Within r²SCAN+rVV10, the etch step (*Ge)(*Si)SiCl2 + HCl(g) → (*Si)SiCl3 + *GeH (HCl breaking the Si-Ge back bond; once the site has reacted with 1 HCl) on Cl-terminated Si0.5Ge0.5(100)-(2×1) surface with one Cl per dimer atom (1.22 nm² supercell) (remark: includes the strain of a crowded layer; one random arrangement of the alloy) is found to have a Si-Cl separation at the saddle point (bond formed in the reaction) of 2.41 Å, a Ge-H separation at the saddle point (bond formed in the reaction) of 1.85 Å, a chlorine-hydrogen distance in the transition-state geometry, for the bond that breaks of 1.78 Å, a silicon-germanium distance in the transition-state geometry, for the bond that breaks of 2.51 Å and a lower bound on the barrier's imaginary frequency along the reaction coordinate at the transition state of 811 cm-1.